First-principles data

Compound	Symmetry	Theory	Result
NbV2Pt8	C2/m	DFT-r2SCAN	size of the spin moment per vanadium atom with spin-orbit interaction included 1.18 Bohr magnetons
HfCuGaAl	Pmmm	DFT-r2SCAN	mean imaginary part of the interband dielectric function from 800 to 2500 nm 20
Y2Au4AlSi3	P-4m2	DFT-r2SCAN	Au–Si nearest-neighbor distance 2.42 Å; Au–Al nearest-neighbor distance 2.56 Å; Y–Si nearest-neighbor distance 3.11 Å
La2Pd5Ga3	Ibam	DFT-r2SCAN	real part of the dielectric constant at a wavelength of 633 nm -4.3; imaginary part of the dielectric function at 633 nm 16